Simulation summary

H-transfer step from adsorbed SiH₂CH₃ to the Ru(0001) surface, SiH₂CH₃* → SiHCH₃* + H* by RPBE//rev-vdW-DF2 (remark: a bond is so stretched that an adsorbate may be little more than its pieces) => transition-state energy relative to the adsorbed reactant 0.16 eV
BF(a) → B(a) + F(a) dissociation step on the Mo(110) facet by optB88-vdW//rev-vdW-DF2 (remark: the same calculation in rev-vdW-DF2 missed its lab check) => transition-state energy relative to the adsorbed reactant 1.44 eV